Calculated properties

CoNiZnGa [F4̄3m]
functional: r²SCAN
occupation n_4s per Ga atom: 1.3
barycentre of the filled part of the Ga 4s band referenced to the Fermi energy: -7.63 eV
occupation n_4p per Ga atom: 2.9
barycentre of the filled part of the Ga 4p band referenced to the Fermi energy: -4.14 eV

Sr₂Au₃Ga₄Bi [P4̄m2]
functional: r²SCAN
occupation n_5d per Au atom: 9.6
barycentre of the filled part of the Au 5d band referenced to the Fermi energy: -5.03 eV
occupation n_4s per Ga atom: 1.4
barycentre of the filled part of the Ga 4s band referenced to the Fermi energy: -6.17 eV
occupation n_4p per Ga atom: 2.4
barycentre of the filled part of the Ga 4p band referenced to the Fermi energy: -3.00 eV

Fe₂VBr₈ [C2/m]
functional: r²SCAN+U+rVV10
occupation n_3d per Fe atom: 6.0
occupied Fe 3d band centre relative to the VBM: -6.13 eV
occupation n_3d per V atom: 3.6
occupied V 3d band centre relative to the VBM: -1.12 eV
occupation n_4p per Br atom: 5.4
occupied Br 4p band centre relative to the VBM: -2.55 eV

CsMgNpF6 [Imma]
functional: r²SCAN+U
occupation n_2p per F atom: 5.7
occupied F 2p band centre relative to the VBM: -5.37 eV

CsPO₂Cl₂ [Pnma]
functional: r²SCAN
occupation n_5p per Cs atom: 6.0
occupied Cs 5p band centre relative to the VBM: -5.50 eV
occupation n_3p per P atom: 1.3
occupied P 3p band centre relative to the VBM: -4.25 eV
occupation n_2p per O atom: 5.0
occupied O 2p band centre relative to the VBM: -1.67 eV

Hf₆MoPd [I4/mmm]
functional: r²SCAN
occupation n_5d per Hf atom: 3.0
barycentre of the filled part of the Hf 5d band referenced to the Fermi energy: -1.58 eV
occupation n_4d per Mo atom: 5.6
barycentre of the filled part of the Mo 4d band referenced to the Fermi energy: -1.46 eV
occupation n_4d per Pd atom: 9.1
barycentre of the filled part of the Pd 4d band referenced to the Fermi energy: -4.04 eV

C₁₀H₁₆Li₄N₂O₁₀ [P1̄]
functional: r²SCAN+rVV10
occupation n_1s per H atom: 0.6
occupied H 1s band centre relative to the VBM: -5.46 eV

NiIr₂ [I4/mmm]
functional: r²SCAN
occupation n_3d per Ni atom: 8.8
barycentre of the filled part of the Ni 3d band referenced to the Fermi energy: -2.00 eV
occupation n_5d per Ir atom: 7.9
barycentre of the filled part of the Ir 5d band referenced to the Fermi energy: -3.89 eV

BaNiBiAs [P4/nmm]
functional: r²SCAN+rVV10
occupation n_5p per Ba atom: 6.0
barycentre of the filled part of the Ba 5p band referenced to the Fermi energy: -13.68 eV
occupation n_3d per Ni atom: 8.9
barycentre of the filled part of the Ni 3d band referenced to the Fermi energy: -1.89 eV
occupation n_6s per Bi atom: 1.8
barycentre of the filled part of the Bi 6s band referenced to the Fermi energy: -10.65 eV

Ti₄Co₇Sn₆ [R3̄m]
functional: r²SCAN
occupation n_3d per Ti atom: 2.9
barycentre of the filled part of the Ti 3d band referenced to the Fermi energy: -1.98 eV
occupation n_3d per Co atom: 7.9
barycentre of the filled part of the Co 3d band referenced to the Fermi energy: -2.20 eV
occupation n_5s per Sn atom: 1.4
barycentre of the filled part of the Sn 5s band referenced to the Fermi energy: -8.22 eV

CsK₂Cu₃As₂ [R3̄m]
functional: r²SCAN+rVV10
occupation n_5p per Cs atom: 6.0
occupied Cs 5p band centre relative to the VBM: -9.36 eV
occupation n_3p per K atom: 6.0
occupied K 3p band centre relative to the VBM: -14.51 eV
occupation n_3d per Cu atom: 9.8
occupied Cu 3d band centre relative to the VBM: -1.99 eV

Ag₈ZnAl₂ [C2/m]
functional: r²SCAN
occupation n_4d per Ag atom: 9.8
barycentre of the filled part of the Ag 4d band referenced to the Fermi energy: -5.27 eV
occupation n_3d per Zn atom: 10
barycentre of the filled part of the Zn 3d band referenced to the Fermi energy: -7.73 eV
occupation n_3p per Al atom: 2.7
barycentre of the filled part of the Al 3p band referenced to the Fermi energy: -3.66 eV

In2Se3 [P-3m1]
functional: r²SCAN+rVV10
occupation n_5s per In atom: 1.0
occupied In 5s band centre relative to the VBM: -5.52 eV
occupation n_5p per In atom: 1.6
occupation n_4p per Se atom: 4.5
occupied Se 4p band centre relative to the VBM: -2.03 eV

C₂₄H₂₀N₂O₁₂ [P1̄]
functional: r²SCAN+rVV10
occupation n_2p per N atom: 4.0
occupied N 2p band centre relative to the VBM: -7.10 eV

Ni₂NbBO₆ [Pnma]
functional: r²SCAN+U
occupation n_3d per Ni atom: 8.2
occupied Ni 3d band centre relative to the VBM: -2.42 eV
occupation n_4d per Nb atom: 2.5
occupied Nb 4d band centre relative to the VBM: -4.04 eV
occupation n_2p per B atom: 0.9
occupied B 2p band centre relative to the VBM: -5.58 eV

RbFeS₂ [Immm]
functional: r²SCAN+rVV10
occupation n_4p per Rb atom: 6.0
occupied Rb 4p band centre relative to the VBM: -10.74 eV
occupation n_3d per Fe atom: 6.3
occupied Fe 3d band centre relative to the VBM: -3.63 eV
occupation n_3p per S atom: 4.9
occupied S 3p band centre relative to the VBM: -2.57 eV